Ti7CoCu8 (Pmm2), +1.5% uniaxial strain along [001] / DFT-r2SCAN / volume: 13.8 Å³ per atom
orthorhombic ordered HgS0.25Se0.25Te0.5 (Ama2) / PET-OMat-S+D3(BJ) (machine-learned potential) / volume: 31.3 Å³ per atom
orthorhombic La2Ag3Ni intermetallic (Pmm2) / DFT-PBEsol / volume: 22.5 Å³ per atom
trigonal Ni2CoCuIn2 intermetallic (P3m1) / MACE-MPA-0 (machine-learned potential) / volume: 14.2 Å³ per atom
orthorhombic Cu2Bi2TiO4SeS (Cmcm) / MACE-MPA-0 (machine-learned potential) / volume: 15.4 Å³ per atom
monoclinic lead mercury telluride PbHgTe2 (C2/m), under biaxial strain of -1.6% in the (010) plane / DFT-PBEsol / volume: 29.8 Å³ per atom
orthorhombic TiNi3AlGa intermetallic (Pmm2) / DFT-PBEsol / volume: 12.2 Å³ per atom
trigonal LaYCN2O2 (P3m1) / MS-B86bl (remark: doubtful: the cell isn't fully relaxed) / volume: 15.5 Å³ per atom
orthorhombic SeOH2 (Pca21), at p = 1.5 GPa / rev-vdW-DF2 / volume: 11.3 Å³ per atom
tetragonal lead germanide PbGe3 (I-42d) / DFT-r2SCAN / volume: 26.9 Å³ per atom
orthorhombic zirconium aluminum oxide Zr3AlO (Cmcm) / DFT-r2SCAN / volume: 17.2 Å³ per atom
cubic tungsten gold selenide W2AuSe4 (Fd-3m) / r2SCAN+rVV10 (remark: doubtful: the cells may be in different spin or electronic states, so their differences needn't come from the stated change) / volume: 21.4 Å³ per atom
Ba3CaTa4Ir4 (I4mm) / DFT-PBEsol / volume: 25.5 Å³ per atom
Li2PbSnS2Se2 (P2), +0.75% biaxial strain in the (001) plane / DFT-r2SCAN / volume: 24.2 Å³ per atom
L12 titanium trialuminide (Pm-3m), uniaxially strained by -3% along [110] / DFT (LDA) / volume: 14.7 Å³ per atom
monoclinic InHCl2 (P21/m) / BEEF-vdW / volume: 30.7 Å³ per atom